Simulation summary

Calculations on an In atom (bonded to 6 O at 2.08 to 2.59 Å) in amorphous In-Zn-O with In:Zn = 1:2 (defect-free, melt-quenched sample 4) with HSE06 on r2SCAN geometries (remark: such values missed their lab check, which had only other elements; a learned potential made the glass) yield a QCC C_Q for In-115 of -310 MHz.